DFT results

## Bi₂SbTe(011̄5) slab (space group R3̄m, rhombohedral)
r2SCAN+rVV10 results
surface energy: 0.34 J/m2

## AgCdInPo₃(010) slab (space group Cm, monoclinic)
r²SCAN results
surface energy: 0.22 J/m2

## PbMgO3 (space group R-3), (01-12) surface
r²SCAN results
surface energy: 1.19 J/m2

## TaCo₂B₂(001) slab (space group C2/m, monoclinic)
r²SCAN results
surface energy: 2.94 J/m2

## Pr2HoSi2 (space group P4/mbm), (100) surface
r²SCAN results
surface energy: 1.20 J/m2

## Pd₄AuCd₃(001) slab (space group Pmmm, orthorhombic)
r²SCAN results
surface energy: 1.19 J/m2

## Sc₅Cu₂(201) slab (space group C2/c, monoclinic)
r²SCAN results
surface energy: 1.45 J/m2

## CdZnGe₂As₄(101) slab (space group I4̄, tetragonal)
r²SCAN results
surface energy: 0.63 J/m2

## CaMg2Cu2 (space group Cmmm), (010) surface
r²SCAN results
surface energy: 0.74 J/m2

## LuZnGaO₄(112̄0) slab (space group R3m, rhombohedral)
r²SCAN results
surface energy: 1.17 J/m2

## Ag2ZnSnS4 (space group I-4), (100) surface
r²SCAN results
surface energy: 0.54 J/m2

## CuAlSiTe₄(100) slab (space group I4̄, tetragonal)
r2SCAN+rVV10 results
surface energy: 0.66 J/m2

## La4Ge2Bi (space group I-42d), (100) surface
r2SCAN+rVV10 results
surface energy: 1.06 J/m2

## La₃YO₆(213̄1) slab (space group R3̄, rhombohedral)
r²SCAN results
surface energy: 1.04 J/m2

## Sr5Si2N6 (space group C2/c), (11-1) surface
r²SCAN results
surface energy: 0.90 J/m2

## Zn₂WO₄(010) slab (space group C2/c, monoclinic)
r2SCAN+U results
surface energy: 0.29 J/m2

## orthorhombic Cu₂ZnSiS₄(120) slab
r²SCAN results
surface energy: 0.33 J/m2

## Ce₂Co₁₅Ga₂(213̄1) slab (space group R3̄m, rhombohedral)
r²SCAN results
surface energy: 2.00 J/m2

## Nb5In (space group C2/m), (11-2) surface
r²SCAN results
surface energy: 1.99 J/m2

## Sc₂InS(101̄4) slab (space group R3̄m, rhombohedral)
r2SCAN+rVV10 results
surface energy: 1.00 J/m2

## MgTi₄N₅(105) slab (space group Immm, orthorhombic)
r²SCAN results
surface energy: 1.40 J/m2

## BaCaBi₃(110) slab (space group Pnna, orthorhombic)
r2SCAN+rVV10 results
surface energy: 0.53 J/m2

## Hf₃Zn₃N(311) slab (space group Fd3̄m, cubic)
r2SCAN+rVV10 results
surface energy: 2.33 J/m2

## Ge5Te4S (space group Imm2), (010) surface
r2SCAN+rVV10 results
surface energy: 0.24 J/m2

## Tl4Nb4O13 (space group F-43m), (210) surface
r²SCAN results
surface energy: 0.67 J/m2

## Ba₃Sn₂(100) slab (space group P4/mbm, tetragonal)
r2SCAN+rVV10 results
surface energy: 0.60 J/m2

## HfTaPd₆(112) slab (space group P4/mmm, tetragonal)
r²SCAN results
surface energy: 1.93 J/m2

## CaGdAl₄(100) slab (space group F4̄3m, cubic)
r²SCAN results
surface energy: 1.21 J/m2

## Ag3BiSe3 (space group P-31m), (10-10) surface
r2SCAN+rVV10 results
remark: perhaps lowered by a distortion
surface energy: 0.51 J/m2

## Ca6SnO8 (space group Fm-3m), (100) surface
r²SCAN results
surface energy: 0.80 J/m2

## NiNb₂O₆(101) slab (space group P4₂/mnm, tetragonal)
r2SCAN+U+rVV10 results
surface energy: 1.37 J/m2

## Li2Sn2S3 (space group C2/c), (001) surface
r2SCAN+rVV10 results
surface energy: 0.34 J/m2